Simulation summary

the interface of Ge with Zn0.6875Mg0.3125S0.3125Se0.6875, pseudomorphic on GaAs(110) was studied in HSE06+SOC, where its band offset VBM(Ge) − VBM(Zn0.6875Mg0.3125S0.3125Se0.6875) equals 1.978 eV, its theoretical band gap of Ge equals 0.711 eV and its theoretical band gap of Zn0.6875Mg0.3125S0.3125Se0.6875 equals 2.807 eV.